[DFT (r2SCAN)] TaNbS3 [Cm]: largest atomic moment = 1.16 μB, magnetisation = 0.13 T, lead of parallel spins over the best other order = 2 meV per magnetic atom
[r2SCAN (on a learned potential's structures, which DFT didn't relax again where its forces were small, with any size correction from that potential's own relaxations)] SiO2 [Pm-3m], ion: Cu, by: interstitial, directions: 1: migration barrier for interstitial Cu along the easiest path = 1.58 eV
[OFR2] IrPt6ZnSi4 [P-43m]: magnetic moment = 0.00 μB per atom
[DFT (r2SCAN)] Bi14WO24 [P1], (1-11) surface: surface energy = 0.25 J/m²